Calculated properties

Compound	Symmetry	Theory	Remark	Highest zone-center phonon [cm⁻¹]
PbSe$_{2}$ (lead diselenide)	I4/mcm	DFT (PBEsol)	without LO-TO splitting	259